First-principles data

At the r²SCAN level, a (100)-oriented surface of MgSi4(CN2)3N4 [P2] shows a surface energy γ of 1.2 J m-2.